Relaxed structures from a DFT study of these cases:
- tris(tert-butoxy)(hydroxy)silane adsorbed on a full inhibitor layer of aniline (bound by aniline → C6H6N* + ½ H2; 1.9 per nm²) on bare Ru(0001)
- the reaction Si(OH)(OtBu)3 → C12H27O4Si* + H* (by O-H scission; Si(OH)(OtBu)3 = tris(tert-butoxy)(hydroxy)silane) at a full inhibitor layer of aniline (bound by aniline → C6H6N* + ½ H2; 1.9 per nm²) on bare Ru(0001)
- the reaction [C6H6N]* + Si(OH)(OtBu)3 → OH* + [C6H6N]Si(OtBu)3* (Si(OH)(OtBu)3 = tris(tert-butoxy)(hydroxy)silane) at a full inhibitor layer of aniline (bound by aniline → C6H6N* + ½ H2; 1.9 per nm²) on bare Ru(0001)
- the reaction Si(OH)(OtBu)3 → Si(OH)(OtBu)2* + OtBu* (Si(OH)(OtBu)3 = tris(tert-butoxy)(hydroxy)silane) at a full inhibitor layer of aniline (bound by aniline → C6H6N* + ½ H2; 1.9 per nm²) on bare Ru(0001)
- tris(tert-butoxy)(hydroxy)silane adsorbed on a full inhibitor layer of aniline (bound by aniline → C6H6N* + ½ H2; 1.9 per nm²), less one molecule per cell, on bare Ru(0001)
- the reaction Si(OH)(OtBu)3 → C12H27O4Si* + H* (by O-H scission; Si(OH)(OtBu)3 = tris(tert-butoxy)(hydroxy)silane) at a full inhibitor layer of aniline (bound by aniline → C6H6N* + ½ H2; 1.9 per nm²), less one molecule per cell, on bare Ru(0001)

They can include metastable forms and reference structures, such as a clean host or a free molecule. Learned potentials proposed many of the starting structures, and made any amorphous part.

A slab (C18H18N3Ru100), relaxed in r2SCAN+rVV10 with the first 50 atoms held:
139
Lattice="13.485 0 0 -6.7425 11.6784 0 0 0 22.5" pbc="T T F"
Ru 0 1.557 6
Ru 2.697 1.557 6
Ru 5.394 1.557 6
Ru 8.091 1.557 6
Ru 10.788 1.557 6
Ru -1.349 3.893 6
Ru 1.348 3.893 6
Ru 4.045 3.893 6
Ru 6.742 3.893 6
Ru 9.439 3.893 6
Ru -2.697 6.229 6
Ru 0 6.229 6
Ru 2.697 6.229 6
Ru 5.394 6.229 6
Ru 8.091 6.229 6
Ru -4.046 8.564 6
Ru -1.349 8.564 6
Ru 1.348 8.564 6
Ru 4.045 8.564 6
Ru 6.742 8.564 6
Ru -5.394 10.9 6
Ru -2.697 10.9 6
Ru 0 10.9 6
Ru 2.697 10.9 6
Ru 5.394 10.9 6
Ru 1.348 0.779 8.126
Ru 4.045 0.779 8.126
Ru 6.742 0.779 8.126
Ru 9.439 0.779 8.126
Ru 12.136 0.779 8.126
Ru 0 3.114 8.126
Ru 2.697 3.114 8.126
Ru 5.394 3.114 8.126
Ru 8.091 3.114 8.126
Ru 10.788 3.114 8.126
Ru -1.349 5.45 8.126
Ru 1.348 5.45 8.126
Ru 4.045 5.45 8.126
Ru 6.742 5.45 8.126
Ru 9.439 5.45 8.126
Ru -2.697 7.786 8.126
Ru 0 7.786 8.126
Ru 2.697 7.786 8.126
Ru 5.394 7.786 8.126
Ru 8.091 7.786 8.126
Ru -4.046 10.121 8.126
Ru -1.349 10.121 8.126
Ru 1.348 10.121 8.126
Ru 4.045 10.121 8.126
Ru 6.742 10.121 8.126
Ru 2.693 1.565 10.239
Ru 8.101 1.553 10.249
Ru -1.357 3.891 10.229
Ru 4.046 3.889 10.247
Ru 6.739 3.881 10.248
Ru 9.435 3.899 10.243
Ru 5.398 6.225 10.223
Ru -1.346 8.538 10.221
Ru 4.038 8.574 10.25
Ru -5.395 10.903 10.248
Ru -2.724 10.925 10.207
Ru 0.025 10.92 10.218
Ru 5.389 1.544 10.278
Ru -0.004 1.553 10.255
Ru 10.791 1.56 10.259
Ru 1.346 3.901 10.255
Ru -2.702 6.231 10.256
Ru 0.005 6.218 10.277
Ru 2.69 6.228 10.266
Ru 8.081 6.234 10.277
Ru -4.049 8.573 10.273
Ru 1.352 8.567 10.27
Ru 6.744 8.563 10.25
Ru 2.7 10.907 10.256
Ru 5.39 10.898 10.263
Ru -1.338 10.124 12.203
Ru 12.155 0.724 12.313
Ru 1.351 0.774 12.281
Ru 6.793 0.812 12.328
Ru 9.423 0.757 12.301
Ru 0.035 3.08 12.316
Ru 2.716 3.099 12.283
Ru 5.409 3.092 12.301
Ru 8.09 3.063 12.277
Ru 10.76 3.103 12.348
Ru 4.051 5.432 12.32
Ru 6.774 5.399 12.334
Ru -1.361 5.484 12.334
Ru 9.447 5.452 12.29
Ru -2.688 7.782 12.295
Ru 2.714 7.807 12.299
Ru 5.389 7.823 12.316
Ru 0.044 7.854 12.343
Ru -4.043 10.131 12.337
Ru 4.033 10.162 12.296
Ru 6.728 10.16 12.291
Ru 4.04 0.814 12.397
Ru 1.364 5.451 12.362
Ru 8.106 7.794 12.357
Ru 1.358 10.066 12.375
N 0.215 9.203 14.059
C -2.295 9.311 14.259
C -0.998 9.952 14.263
C -0.986 11.395 14.303
C -1.188 2.475 14.415
C -0.007 4.67 14.444
C 5.498 4.843 14.436
C 4.306 6.988 14.405
C 6.795 6.969 14.446
C 5.547 7.708 14.45
H 6.717 0.197 14.536
C 4.542 0.482 14.518
C 11.019 3.122 14.5
C 0.039 3.221 14.451
C -2.5 4.55 14.458
C -1.295 5.336 14.479
N 1.169 5.356 14.501
C 6.761 5.52 14.483
C 4.258 5.554 14.471
N 7.96 7.673 14.494
H -2.315 8.229 14.469
C -3.525 10.053 14.464
C -3.454 11.482 14.541
H 12.342 1.416 14.677
H 5.486 3.783 14.7
H 0.972 6.328 14.742
H 8.725 7.047 14.75
H 3.4 7.533 14.682
H 10.057 5.041 14.751
H 3.357 5.08 14.844
H 2.42 0.333 14.918
H 10.175 2.574 14.903
H 0.936 2.764 14.855
H 7.622 4.998 14.891
H -1.322 6.331 14.914
H 5.575 8.713 14.858
H 0.748 9.012 14.904
H -4.373 9.535 14.898
H 4.627 1.453 14.99

A slab (C24H40N2O4Ru100Si), relaxed in r2SCAN+rVV10 with the first 50 atoms held:
171
Lattice="13.485 0 0 -6.7425 11.6784 0 0 0 27.5" pbc="T T F"
Ru 0 1.557 6
Ru 2.697 1.557 6
Ru 5.394 1.557 6
Ru 8.091 1.557 6
Ru 10.788 1.557 6
Ru -1.349 3.893 6
Ru 1.348 3.893 6
Ru 4.045 3.893 6
Ru 6.742 3.893 6
Ru 9.439 3.893 6
Ru -2.697 6.229 6
Ru 0 6.229 6
Ru 2.697 6.229 6
Ru 5.394 6.229 6
Ru 8.091 6.229 6
Ru -4.046 8.564 6
Ru -1.349 8.564 6
Ru 1.348 8.564 6
Ru 4.045 8.564 6
Ru 6.742 8.564 6
Ru -5.394 10.9 6
Ru -2.697 10.9 6
Ru 0 10.9 6
Ru 2.697 10.9 6
Ru 5.394 10.9 6
Ru 1.348 0.779 8.126
Ru 4.045 0.779 8.126
Ru 6.742 0.779 8.126
Ru 9.439 0.779 8.126
Ru 12.136 0.779 8.126
Ru 0 3.114 8.126
Ru 2.697 3.114 8.126
Ru 5.394 3.114 8.126
Ru 8.091 3.114 8.126
Ru 10.788 3.114 8.126
Ru -1.349 5.45 8.126
Ru 1.348 5.45 8.126
Ru 4.045 5.45 8.126
Ru 6.742 5.45 8.126
Ru 9.439 5.45 8.126
Ru -2.697 7.786 8.126
Ru 0 7.786 8.126
Ru 2.697 7.786 8.126
Ru 5.394 7.786 8.126
Ru 8.091 7.786 8.126
Ru -4.046 10.121 8.126
Ru -1.349 10.121 8.126
Ru 1.348 10.121 8.126
Ru 4.045 10.121 8.126
Ru 6.742 10.121 8.126
Ru 2.689 1.562 10.247
Ru 1.347 3.898 10.239
Ru 4.052 3.891 10.244
Ru 2.697 6.233 10.248
Ru 5.393 6.228 10.225
Ru -1.35 8.553 10.249
Ru 4.04 8.565 10.239
Ru 6.744 8.562 10.247
Ru -2.697 10.902 10.228
Ru 5.401 10.901 10.248
Ru -0.002 1.563 10.262
Ru 5.394 1.554 10.259
Ru 8.1 1.558 10.272
Ru 10.79 1.56 10.256
Ru -1.347 3.884 10.251
Ru 6.754 3.881 10.265
Ru 9.443 3.894 10.265
Ru -2.699 6.227 10.267
Ru 0.009 6.225 10.252
Ru 8.089 6.229 10.265
Ru -4.044 8.561 10.263
Ru 1.349 8.563 10.252
Ru -5.392 10.903 10.254
Ru -0.003 10.897 10.254
Ru 2.703 10.911 10.255
Ru 1.311 0.818 12.309
Ru 4.028 0.832 12.333
Ru 6.773 0.763 12.32
Ru 9.48 0.752 12.301
Ru 12.149 0.769 12.309
Ru 0.017 3.109 12.302
Ru 2.655 3.139 12.279
Ru 5.379 3.121 12.289
Ru 10.817 3.12 12.308
Ru 1.328 5.44 12.292
Ru 4.023 5.441 12.331
Ru 6.765 5.425 12.325
Ru 9.488 5.446 12.295
Ru -1.335 5.459 12.302
Ru -2.667 7.73 12.307
Ru 0.031 7.748 12.294
Ru 2.653 7.814 12.311
Ru 5.378 7.832 12.312
Ru -4.051 10.13 12.32
Ru -1.317 10.08 12.33
Ru 1.395 10.088 12.28
Ru 4.043 10.155 12.289
Ru 6.723 10.158 12.285
Ru 8.143 3.091 12.366
Ru 8.103 7.799 12.357
C 5.457 0.012 14.436
C 2.972 0.079 14.425
C 5.508 4.876 14.414
C 4.257 6.995 14.415
C 6.749 7.037 14.435
C 5.485 7.744 14.445
C -2.617 9.587 14.438
N 6.658 0.673 14.464
C 4.227 0.773 14.469
C 4.247 5.562 14.479
C 6.753 5.588 14.463
N 7.902 7.762 14.49
C -1.341 10.244 14.481
C -3.845 10.325 14.472
H 7.345 2.062 14.64
H 7.415 0.047 14.741
H 2.076 0.64 14.696
O 8.047 2.828 14.663
H 5.531 3.818 14.684
H -1.072 4.806 14.653
H 3.339 7.519 14.691
H -2.65 8.53 14.707
H 7.63 5.083 14.849
H 8.667 7.153 14.775
H -4.735 9.833 14.848
H 11.727 0.104 14.923
H 4.268 1.778 14.876
H 3.382 5.056 14.893
H 5.488 8.75 14.854
H -0.48 9.711 14.873
H -3.25 5.877 15.121
H 3.084 10.161 15.059
O 10.517 3.327 15.665
C -0.959 4.582 15.72
O 9.35 0.924 15.795
H -0.372 3.664 15.798
Si 9.122 2.536 15.884
C 11.675 0.266 16.006
C 3.044 10.308 16.145
H 12.004 1.287 16.208
H -0.404 5.403 16.181
C -3.157 5.672 16.195
C -2.319 4.415 16.372
C 10.253 0.035 16.497
H 2.013 10.154 16.474
H 5.619 11.245 16.49
H 6.107 1.926 16.591
H 9.335 5.542 16.633
H 3.677 9.56 16.627
H -2.676 6.531 16.669
H 6.271 4.413 16.881
O 8.523 3.041 17.304
H 7.018 0.84 17.644
C 6.455 1.775 17.615
C -2.131 4.068 17.846
H -1.543 3.153 17.943
C 6.561 4.258 17.92
C 10.153 0.264 18
C 7.313 2.943 18.078
H 7.192 5.094 18.229
H 9.133 0.089 18.347
H 10.439 1.283 18.264
H 5.58 1.674 18.261
H 10.397 3.934 18.346
H -1.583 4.874 18.339
H 5.658 4.26 18.535
H 4.074 11.252 18.524
C 7.745 2.752 19.528
H 8.301 1.822 19.645
H 8.383 3.58 19.843
H 6.872 2.72 20.182

A slab (C24H40N2O4Ru100Si), relaxed in r2SCAN+rVV10 with the first 50 atoms held:
171
Lattice="13.485 0 0 -6.7425 11.6784 0 0 0 27.5" pbc="T T F"
Ru 0 1.557 6
Ru 2.697 1.557 6
Ru 5.394 1.557 6
Ru 8.091 1.557 6
Ru 10.788 1.557 6
Ru -1.349 3.893 6
Ru 1.348 3.893 6
Ru 4.045 3.893 6
Ru 6.742 3.893 6
Ru 9.439 3.893 6
Ru -2.697 6.229 6
Ru 0 6.229 6
Ru 2.697 6.229 6
Ru 5.394 6.229 6
Ru 8.091 6.229 6
Ru -4.046 8.564 6
Ru -1.349 8.564 6
Ru 1.348 8.564 6
Ru 4.045 8.564 6
Ru 6.742 8.564 6
Ru -5.394 10.9 6
Ru -2.697 10.9 6
Ru 0 10.9 6
Ru 2.697 10.9 6
Ru 5.394 10.9 6
Ru 1.348 0.779 8.126
Ru 4.045 0.779 8.126
Ru 6.742 0.779 8.126
Ru 9.439 0.779 8.126
Ru 12.136 0.779 8.126
Ru 0 3.114 8.126
Ru 2.697 3.114 8.126
Ru 5.394 3.114 8.126
Ru 8.091 3.114 8.126
Ru 10.788 3.114 8.126
Ru -1.349 5.45 8.126
Ru 1.348 5.45 8.126
Ru 4.045 5.45 8.126
Ru 6.742 5.45 8.126
Ru 9.439 5.45 8.126
Ru -2.697 7.786 8.126
Ru 0 7.786 8.126
Ru 2.697 7.786 8.126
Ru 5.394 7.786 8.126
Ru 8.091 7.786 8.126
Ru -4.046 10.121 8.126
Ru -1.349 10.121 8.126
Ru 1.348 10.121 8.126
Ru 4.045 10.121 8.126
Ru 6.742 10.121 8.126
Ru -1.347 3.894 10.242
Ru 1.348 3.904 10.241
Ru 4.047 3.893 10.24
Ru 6.742 3.889 10.243
Ru 0.004 6.226 10.25
Ru 2.694 6.233 10.242
Ru 5.393 6.225 10.229
Ru -1.349 8.557 10.246
Ru 4.046 8.566 10.243
Ru -2.692 10.901 10.227
Ru -0.007 1.559 10.259
Ru 2.685 1.562 10.254
Ru 5.398 1.553 10.254
Ru 8.097 1.552 10.256
Ru 10.798 1.556 10.259
Ru 9.444 3.897 10.253
Ru -2.698 6.229 10.264
Ru 8.088 6.224 10.255
Ru -4.041 8.563 10.26
Ru 1.346 8.57 10.254
Ru 6.741 8.577 10.263
Ru -5.402 10.9 10.261
Ru 0.001 10.903 10.259
Ru 2.701 10.9 10.261
Ru 5.4 10.904 10.266
Ru 1.331 0.828 12.292
Ru 4.038 0.832 12.309
Ru 6.777 0.808 12.342
Ru 9.472 0.78 12.299
Ru 12.123 0.807 12.31
Ru 0.015 3.125 12.301
Ru 2.655 3.137 12.277
Ru 5.393 3.127 12.292
Ru 8.156 3.103 12.28
Ru 10.782 3.128 12.298
Ru 1.319 5.447 12.292
Ru 9.491 5.437 12.296
Ru -1.344 5.459 12.301
Ru -2.662 7.736 12.305
Ru 0.031 7.745 12.292
Ru 2.648 7.799 12.295
Ru 5.368 7.788 12.292
Ru 8.111 7.779 12.322
Ru -4.023 10.123 12.306
Ru 1.394 10.098 12.29
Ru 4.027 10.14 12.302
Ru 4.002 5.449 12.366
Ru 6.781 5.397 12.357
Ru -1.309 10.072 12.36
Ru 6.724 10.171 12.383
C 5.498 0.099 14.437
C 4.198 0.746 14.434
C 5.658 4.596 14.413
C 6.589 6.873 14.41
C 5.279 7.464 14.424
C -2.373 9.556 14.448
C -3.667 10.187 14.43
C -3.729 11.615 14.369
N 6.611 0.883 14.476
C 4.324 5.147 14.509
C 6.803 5.463 14.502
C 4.144 6.556 14.453
N 7.708 7.731 14.463
O 6.795 10.248 14.485
C -1.175 10.327 14.505
H 2.062 0.389 14.639
H -0.323 3.459 14.614
H 5.812 3.552 14.697
H -2.316 8.505 14.736
H 7.431 8.714 14.692
H 7.419 0.336 14.765
H 9.591 0.487 14.834
H 3.19 6.968 14.774
H 4.142 1.74 14.867
H 3.528 4.516 14.891
H 7.744 5.089 14.893
H 5.159 8.45 14.861
H -4.509 9.697 14.884
H -0.26 9.88 14.877
H 8.491 7.36 14.989
H 2.24 9.751 15.05
H 1.713 2.356 15.303
O 12.907 0.973 15.517
H -1.847 3.239 15.481
C -0.768 3.335 15.612
Si 6.143 11.03 15.726
O 4.609 10.459 15.837
C 9.713 0.56 15.924
H 10.469 1.321 16.105
C 2.36 9.823 16.138
H -0.553 4.249 16.171
C -0.18 2.12 16.305
C 1.341 2.222 16.324
H 8.77 0.886 16.368
H 2.683 8.847 16.509
C 3.396 10.886 16.479
H 1.397 10.065 16.594
H 1.785 1.327 16.763
H 6.634 8.075 16.775
H 1.649 3.091 16.912
H -4.505 8.94 16.851
O 6.996 10.778 17.1
C -0.716 2.037 17.732
H 11.678 2.036 17.738
C 6.466 8.482 17.772
C -4.687 9.384 17.83
H 5.405 8.711 17.865
H -4.082 10.289 17.908
C 7.321 9.72 18.01
C 3.581 10.958 17.992
H -0.35 1.142 18.232
H -0.381 2.912 18.293
H 4.394 11.633 18.255
H 3.8 9.972 18.402
H 6.72 7.708 18.5
H 2.665 11.323 18.462
H -4.359 8.675 18.593
C 7.087 10.265 19.415
H 6.038 10.53 19.553
H -5.79 11.157 19.577
H 7.358 9.521 20.166

A slab (C24H40N2O4Ru100Si), relaxed in r2SCAN+rVV10 with the first 50 atoms held:
171
Lattice="13.485 0 0 -6.7425 11.6784 0 0 0 27.5" pbc="T T F"
Ru 0 1.557 6
Ru 2.697 1.557 6
Ru 5.394 1.557 6
Ru 8.091 1.557 6
Ru 10.788 1.557 6
Ru -1.349 3.893 6
Ru 1.348 3.893 6
Ru 4.045 3.893 6
Ru 6.742 3.893 6
Ru 9.439 3.893 6
Ru -2.697 6.229 6
Ru 0 6.229 6
Ru 2.697 6.229 6
Ru 5.394 6.229 6
Ru 8.091 6.229 6
Ru -4.046 8.564 6
Ru -1.349 8.564 6
Ru 1.348 8.564 6
Ru 4.045 8.564 6
Ru 6.742 8.564 6
Ru -5.394 10.9 6
Ru -2.697 10.9 6
Ru 0 10.9 6
Ru 2.697 10.9 6
Ru 5.394 10.9 6
Ru 1.348 0.779 8.126
Ru 4.045 0.779 8.126
Ru 6.742 0.779 8.126
Ru 9.439 0.779 8.126
Ru 12.136 0.779 8.126
Ru 0 3.114 8.126
Ru 2.697 3.114 8.126
Ru 5.394 3.114 8.126
Ru 8.091 3.114 8.126
Ru 10.788 3.114 8.126
Ru -1.349 5.45 8.126
Ru 1.348 5.45 8.126
Ru 4.045 5.45 8.126
Ru 6.742 5.45 8.126
Ru 9.439 5.45 8.126
Ru -2.697 7.786 8.126
Ru 0 7.786 8.126
Ru 2.697 7.786 8.126
Ru 5.394 7.786 8.126
Ru 8.091 7.786 8.126
Ru -4.046 10.121 8.126
Ru -1.349 10.121 8.126
Ru 1.348 10.121 8.126
Ru 4.045 10.121 8.126
Ru 6.742 10.121 8.126
Ru 2.688 1.562 10.246
Ru 10.791 1.56 10.25
Ru 1.348 3.898 10.241
Ru 4.051 3.89 10.244
Ru 2.697 6.232 10.248
Ru 5.391 6.228 10.224
Ru -1.351 8.553 10.25
Ru 4.039 8.565 10.24
Ru 6.743 8.562 10.247
Ru -2.698 10.902 10.227
Ru 5.401 10.9 10.246
Ru -0.002 1.562 10.261
Ru 5.395 1.554 10.26
Ru 8.098 1.558 10.273
Ru -1.347 3.887 10.251
Ru 6.754 3.879 10.264
Ru 9.441 3.892 10.266
Ru -2.698 6.225 10.267
Ru 0.007 6.223 10.255
Ru 8.089 6.229 10.263
Ru -4.044 8.56 10.261
Ru 1.35 8.563 10.252
Ru -5.392 10.903 10.254
Ru -0.003 10.897 10.255
Ru 2.702 10.91 10.255
Ru 1.313 0.821 12.311
Ru 4.025 0.832 12.331
Ru 6.772 0.759 12.327
Ru 9.482 0.754 12.295
Ru 12.149 0.772 12.305
Ru 0.013 3.115 12.307
Ru 2.655 3.141 12.279
Ru 5.379 3.121 12.29
Ru 10.82 3.118 12.299
Ru 1.323 5.439 12.298
Ru 4.026 5.441 12.332
Ru 6.764 5.425 12.314
Ru 9.489 5.438 12.299
Ru -1.332 5.458 12.305
Ru -2.669 7.73 12.303
Ru 0.03 7.749 12.295
Ru 2.655 7.816 12.313
Ru 5.378 7.834 12.314
Ru -4.051 10.129 12.32
Ru -1.322 10.083 12.323
Ru 1.397 10.09 12.282
Ru 4.037 10.156 12.288
Ru 6.725 10.157 12.284
Ru 8.138 3.087 12.371
Ru 8.105 7.797 12.354
C 5.434 0.002 14.444
C 2.95 0.118 14.416
C 5.5 4.881 14.411
C 6.751 5.582 14.448
C 4.272 7.011 14.424
C 6.761 7.03 14.43
C 5.504 7.75 14.449
C -2.685 9.607 14.446
N 6.651 0.633 14.484
C 4.219 0.786 14.467
C 4.248 5.579 14.482
N 7.928 7.731 14.486
C -1.394 10.236 14.477
C -3.893 10.365 14.476
H 2.065 0.699 14.683
H 7.354 2.013 14.683
O 8.012 2.81 14.669
H 5.516 3.823 14.682
H 3.359 7.544 14.697
H -2.74 8.555 14.721
H 0.635 11.634 14.714
H 7.637 5.08 14.817
H 8.682 7.096 14.751
H -4.796 9.89 14.843
H 4.952 11.426 14.81
H 4.273 1.794 14.862
H -1.345 4.282 14.93
H 3.377 5.079 14.891
H 5.516 8.756 14.856
H -0.547 9.684 14.874
H -2.593 6.434 15.132
H 2.6 10.875 15.309
O 10.202 1.665 15.795
H 12.638 0.773 15.899
O 9.685 4.29 15.914
C 5.131 11.672 15.864
Si 9.053 2.795 15.95
C -1.369 4.2 16.023
C -2.651 6.327 16.221
H -1.32 3.142 16.278
H -0.486 4.706 16.419
H 5.513 10.781 16.37
C 2.747 11.105 16.371
C 10.587 0.473 16.518
H 5.72 2.393 16.453
C -2.633 4.848 16.57
H -3.567 6.798 16.588
H -1.793 6.839 16.661
H 6.754 4.661 16.837
H 1.813 11.466 16.807
H 3.031 10.179 16.878
O 8.253 2.429 17.314
C 5.879 2.144 17.502
H 6.028 1.065 17.572
C 6.91 4.391 17.881
C 10.844 0.795 17.987
C 7.095 2.888 18.035
H 11.645 1.53 18.078
H 4.984 2.414 18.064
C 10.747 4.654 18.078
H 10.657 3.597 18.334
H 7.781 4.931 18.25
H 6.036 4.717 18.449
H 9.946 1.181 18.466
H 9.88 5.182 18.478
H 4.417 11.567 18.508
H -1.844 5.049 18.564
C 7.352 2.526 19.492
H 7.504 1.45 19.592
H 8.245 3.038 19.856
H 6.505 2.818 20.116

A slab (C24H40N2O4Ru100Si), relaxed in r2SCAN+rVV10 with the first 50 atoms held:
171
Lattice="13.485 0 0 -6.7425 11.6784 0 0 0 27.5" pbc="T T F"
Ru 0 1.557 6
Ru 2.697 1.557 6
Ru 5.394 1.557 6
Ru 8.091 1.557 6
Ru 10.788 1.557 6
Ru -1.349 3.893 6
Ru 1.348 3.893 6
Ru 4.045 3.893 6
Ru 6.742 3.893 6
Ru 9.439 3.893 6
Ru -2.697 6.229 6
Ru 0 6.229 6
Ru 2.697 6.229 6
Ru 5.394 6.229 6
Ru 8.091 6.229 6
Ru -4.046 8.564 6
Ru -1.349 8.564 6
Ru 1.348 8.564 6
Ru 4.045 8.564 6
Ru 6.742 8.564 6
Ru -5.394 10.9 6
Ru -2.697 10.9 6
Ru 0 10.9 6
Ru 2.697 10.9 6
Ru 5.394 10.9 6
Ru 1.348 0.779 8.126
Ru 4.045 0.779 8.126
Ru 6.742 0.779 8.126
Ru 9.439 0.779 8.126
Ru 12.136 0.779 8.126
Ru 0 3.114 8.126
Ru 2.697 3.114 8.126
Ru 5.394 3.114 8.126
Ru 8.091 3.114 8.126
Ru 10.788 3.114 8.126
Ru -1.349 5.45 8.126
Ru 1.348 5.45 8.126
Ru 4.045 5.45 8.126
Ru 6.742 5.45 8.126
Ru 9.439 5.45 8.126
Ru -2.697 7.786 8.126
Ru 0 7.786 8.126
Ru 2.697 7.786 8.126
Ru 5.394 7.786 8.126
Ru 8.091 7.786 8.126
Ru -4.046 10.121 8.126
Ru -1.349 10.121 8.126
Ru 1.348 10.121 8.126
Ru 4.045 10.121 8.126
Ru 6.742 10.121 8.126
Ru 1.348 3.896 10.247
Ru 4.05 3.889 10.245
Ru 9.442 3.889 10.236
Ru 2.697 6.234 10.247
Ru 5.386 6.234 10.219
Ru 4.042 8.564 10.246
Ru 6.743 8.56 10.249
Ru -2.697 10.904 10.228
Ru 5.401 10.904 10.247
Ru -0.003 1.561 10.263
Ru 2.693 1.558 10.252
Ru 5.393 1.551 10.269
Ru 8.097 1.556 10.266
Ru 10.8 1.559 10.258
Ru -1.346 3.886 10.268
Ru 6.742 3.873 10.255
Ru -2.692 6.229 10.262
Ru 0.003 6.223 10.26
Ru 8.09 6.234 10.255
Ru -4.044 8.563 10.262
Ru -1.347 8.559 10.252
Ru 1.351 8.565 10.253
Ru -5.391 10.902 10.255
Ru 0.003 10.9 10.253
Ru 2.698 10.905 10.261
Ru 9.469 0.734 12.298
Ru 1.309 0.817 12.321
Ru 4.03 0.829 12.343
Ru 6.781 0.786 12.341
Ru 12.168 0.76 12.299
Ru 0.022 3.115 12.308
Ru 2.653 3.137 12.284
Ru 5.393 3.12 12.299
Ru 8.15 3.105 12.312
Ru 10.761 3.127 12.34
Ru 1.327 5.441 12.298
Ru 4.026 5.439 12.333
Ru 6.766 5.418 12.288
Ru -1.322 5.475 12.3
Ru 9.482 5.452 12.274
Ru -2.665 7.742 12.306
Ru 0.031 7.75 12.301
Ru 2.654 7.813 12.309
Ru 5.389 7.821 12.326
Ru -4.061 10.121 12.331
Ru -1.312 10.092 12.32
Ru 1.392 10.082 12.289
Ru 4.046 10.145 12.292
Ru 6.721 10.159 12.282
Ru 8.112 7.786 12.356
O 9.301 3.227 14.136
C 5.499 4.822 14.337
C 2.849 0.044 14.408
C 6.78 5.48 14.405
C 6.833 6.925 14.424
C -2.747 9.543 14.417
C -1.432 11.628 14.441
N 6.556 0.607 14.518
C 4.111 0.734 14.486
C 4.269 5.556 14.475
C 4.341 6.989 14.456
N 8.01 7.607 14.493
C 5.596 7.681 14.459
C -1.459 10.194 14.468
C -3.963 10.291 14.484
H 5.489 3.755 14.582
H 1.954 0.61 14.677
H 8.763 6.953 14.713
H -2.783 8.489 14.696
H 4.111 10.46 14.688
H 7.637 4.926 14.774
H 3.452 7.546 14.752
H -4.856 9.798 14.848
H 7.315 0.025 14.858
H 4.15 1.731 14.912
H -1.371 3.063 14.902
H 3.398 5.074 14.903
H -2.691 5.268 14.919
H 5.657 8.682 14.866
H -0.614 9.663 14.894
H 6.574 1.497 15.02
H 5.269 11.597 15.391
O 9.637 1.01 15.459
H 1.862 10.251 15.508
Si 9.236 2.592 15.619
C 4.462 10.901 15.633
H -0.125 3.908 15.81
C -1.04 3.319 15.915
H -1.474 6.055 15.921
C -2.378 5.441 15.954
O 7.683 2.688 16.189
H 4.851 10.103 16.269
C 3.317 11.614 16.329
H -0.797 2.394 16.443
H -3.162 5.994 16.479
C 2.138 10.659 16.489
H 5.118 3.221 16.558
O 10.146 3.366 16.719
C -2.106 4.115 16.653
H 6.654 5.157 16.854
H 1.28 11.166 16.937
H 2.408 9.816 17.129
H 5.528 1.63 17.24
C 5.625 2.71 17.378
C 7.092 3.115 17.448
H 8.271 4.921 17.549
H 11.393 1.105 17.569
C 7.223 4.625 17.614
C 10.547 0.429 17.685
C -1.698 4.35 18.102
H -0.775 4.93 18.146
H 9.768 0.948 18.235
H 5.114 2.98 18.304
H 4.128 11.249 18.277
H 7.684 1.328 18.513
C 7.751 2.411 18.625
H -1.537 3.397 18.61
H -2.48 4.897 18.631
H 6.842 4.918 18.594
H 8.796 2.707 18.712
H 7.238 2.686 19.548
